Computed values

With PBEsol ΔSCF on r2SCAN geometries, we obtain for the complex formed by an Y substitutional on Zr and a H interstitial defect in monoclinic ZrO₂ (charge 0, atom: Zr with 7 O at 2.09 to 2.20 Å and 1 H at 2.36 Å, 2.4 Å from the defect) (remark: such values missed their lab check, which had only other elements) a Zr 3d XPS chemical shift relative to the defect-free host of 0.14 eV.